Computed values

HfCo2NiSi5 (P3m1), Ga substituting for Si (site 5 of 5), 1 in 20
functional: rev-vdW-DF2
density of states within about 0.4 eV of the Fermi level: 0.401 states/eV per atom

tetragonal RhNi$_2$Zn$_3$ intermetallic (P4/mmm), Pt$_{Ni}$, 1 of 8 replaced
functional: HSE06
density of states within about 0.4 eV of the Fermi level: 0.234 states/eV per atom

Y2Ru3CoSi4 (P-4m2), Fe substituting for Co, 1 in 4
functional: HISS
density of states within about 0.4 eV of the Fermi level: 0.301 states/eV per atom

tetragonal FeIr$_3$ intermetallic (P4/mmm)
functional: PBEsol
density of states within about 0.4 eV of the Fermi level: 1.085 states/eV per atom
largest spin moment on one atom: 2.308 μB

tetragonal silver copper aluminum selenide Ag$_2$CuAlSe$_4$ (I$\bar{4}$), v$_{Ag}$[0] (site 1 of 2), 32-atom supercell
functional: PBEsol
density of states within about 0.4 eV of the Fermi level: 0.665 states/eV per atom

monoclinic Hf$_6$CuZn$_5$ intermetallic (C2/m)
functional: r2SCAN
density of states within about 0.4 eV of the Fermi level: 0.641 states/eV per atom

L12 Ni$_3$Ge, In$_{Ge}$, 1 of 8 replaced
functional: HSE06
density of states within about 0.4 eV of the Fermi level: 0.517 states/eV per atom

tetragonal zirconium tantalum niobium nitride Zr$_2$Ta$_3$NbN$_2$ (P4mm)
functional: PBEsol
density of states within about 0.4 eV of the Fermi level: 0.648 states/eV per atom
energy of mixing from ZrNb2N and ZrTa2N in the P4/nmm structure: -1.592 meV/atom

Cu3Sn (I4/mmm), Li substituting for Cu (site 2 of 2), 1 in 24
functional: HSE06
density of states within about 0.4 eV of the Fermi level: 0.218 states/eV per atom

MAX-phase Ti$_2$GaC, N$_{C}$, 1 of 8 replaced
functional: HSE06
density of states within about 0.4 eV of the Fermi level: 0.256 states/eV per atom

hexagonal Sr$_3$Ca$_2$Al$_5$Sn intermetallic (P$\bar{6}$m2)
functional: r2SCAN
density of states within about 0.4 eV of the Fermi level: 0.373 states/eV per atom

hexagonal scandium manganese gallium germanide ScMn$_6$GaGe$_5$ (P$\bar{6}$m2), v$_{Ge}$[0] (site 1 of 4), 39-atom supercell
functional: PBEsol
density of states within about 0.4 eV of the Fermi level: 0.797 states/eV per atom
spin polarisation near the Fermi level: 26.95 %
largest spin moment on one atom: 1.901 μB